Simulation summary

[r²SCAN ΔSCF on r²SCAN+rVV10 geometries] clean monoclinic ZrO2(-111) slab, F atom (bonded to Cl, and to Zr of the surface; one of 2 alike) of intact adsorbed ClF3, surface concentration Γ = 0.75 nm⁻² (remark: not checked against measurements; at best metastable, as a reacted form is lower): initial-state part of the F 1s shift (relative to F bonded to Cl in gaseous ClF3, F-Cl 1.71 Å) = -0.26 eV
[r²SCAN ΔSCF on r²SCAN+rVV10 geometries] hydroxylated m-HfO2(-111) slab with 2.3 singly coordinated and 2.3 bridge-bonded OH groups per nm² of surface, F atom (in ClF, which has no bond to the surface; bonded to Cl; accepting an H bond from O) of reacted ClF3 (split into ClF2 (on Hf) and F (on Hf)), surface concentration Γ = 0.76 nm⁻² (remark: not checked against measurements; other products may be lower): initial-state contribution to the F 1s core-level shift relative to F bonded to Cl in gaseous ClF3, a mean over 3 such atoms = -1.21 eV
[r²SCAN ΔSCF on r²SCAN+rVV10 geometries] a-SiO2 terminated by OSi(CH3)3 (2.1 nm⁻²) and OH (2.1 nm⁻²), F atom (bonded to Mo; one of 6 alike) of intact adsorbed MoF6, surface concentration Γ = 0.69 nm⁻² (remark: not checked against measurements; one small patch, and a learned potential made the glass; the surface is metastable, as it has a lower form; at best metastable, as a reacted form is lower): initial-state term of ΔE_B(F 1s) relative to F attached to Mo in MoF6 gas = -1.11 eV